Calculated properties

According to PBEsol, fcc cobalt (110) (8.6 Å thick film) has an electronic density of states near the Fermi level (within about 0.2 eV) of 1.127 states/eV per atom, a spin polarization around the Fermi energy of -72.30 % and a highest spin moment of any atom of 1.813 Bohr magnetons.
According to HSE06, orthorhombic ZnNi2Sc2 (010) [Immm] (7.7 Å thick film) has a work function φ of 3.40 eV.